With PBEsol, we obtain for a neutral Co-site vacancy in CaF2-type CoSi2 (supercell size: 24 atoms, chemical potential limit: Si-rich) an energy of formation of 0.9 eV.

Calculations on MoAs in P63/mmc with r2SCAN yield a density of electronic states g(E) within roughly 0.4 eV on either side of the Fermi level of 0.451 states/eV per atom.

Calculations on neutral antisite Zr on the Hf sublattice in ordered Hf0.5Zr0.5S2 in P2/m (supercell size: 24 atoms, reference: pure elements) with PET-OMAD-S (machine-learned potential) (remark: doubtful: it includes the strain energy of another functional's geometry) yield an energy of formation of 0.0 eV.

With MACE-MPA-0 (machine-learned potential), we obtain for ordered WGe0.5Si1.5(110) surface in P4mm (9.2 Å thick) a γ_surf of 1.7 J/m^2.